{"compound": "(110) MgP2 surface", "space_group": "C2/c", "method": "r2SCAN meta-GGA", "γ_surf [J/m^2]": 0.73}
{"compound": "(01-12) In2Te surface", "space_group": "P-3m1", "method": "r2SCAN+rVV10", "γ_surf [J/m^2]": 0.44}